First-principles data

Crystal; Space group; Functional; Computed Eg [eV]
RbNbO3; R3m; DFT-HSE06; 4.25